First-principles data

| compound | space group | system | theory | remark | substitution energy [eV] |
|---|---|---|---|---|---|
| SrFeCr2O8 | P-3 | N substituting for O (1-fold site), 1 in 24 | GGA-PBEsol | - | 3.33 |
| PbSnSSe | P2₁/m, No. 11 | Br incorporated on the Se sublattice, substituted fraction x = 1/8 | HSE | doubtful: it includes the strain energy of another functional's geometry | 0.35 |